CaLaMnNbO$_{6}$(111) surface (Pc) by r²SCAN => surface energy 1.18 J/m2